Calculated properties

When the etch step (*O)2(*SiH)SiH + H(g) → (*O)2SiH2 + *SiH• (H• breaking the Si-Si dimer bond; O inserted in two of its back bonds) on (2×1) Si(100) with H on every dimer atom, one each (1.18 nm² supercell) is calculated with r2SCAN+rVV10, the change in zero-point energy from the separated reactants to the product is 0.19 eV.
We ran r2SCAN+rVV10 on the reaction BH3(g) → BH2* + H* (dissociative adsorption; BH2 goes to the Ge atom and H to the Si atom) at the two atoms of one dimer (bare Ge and bare Si) on unpassivated, adsorbate-free Ge(001) surface, 2×1 (2.56 nm² supercell) (remark: other bonds change too) and found that its zero-point correction to ΔE_rxn, from the separated reactants to the product is 0.07 eV.